Simulation summary

* Ca4Bi2AsPO12 (space group Cm): LDA (remark: doubtful: it includes the strain energy of another functional's geometry) formation energy referenced to the Cmc21 phases of Ca2BiAsO6 and Ca2BiPO6 1.253 meV/atom